Simulation summary

Task: estimate the r²SCAN+rVV10 result for a (100)-oriented YNbSn surface (P4/nmm, No. 129) (t_film = 6.2 Å).
Answer: surface energy γ 1.8 J/m²

Q: What does r2SCAN give for a (110)-oriented Au2Al surface (Fm-3m, No. 225) (t_film = 4.2 Å)?
A: The surface energy γ is 0.9 J/m².

Task: estimate the r2SCAN result for a (100)-oriented PbTe2 surface (I4/mcm, No. 140) (t_film = 13.8 Å).
Answer: surface energy γ 0.3 J/m²

Task: estimate the PET-MAD-S 1.6 (machine-learned potential) result for a (110)-oriented GeSiC surface (I4_1md, No. 109) (t_film = 7.1 Å).
Answer: surface energy γ 1.7 J/m²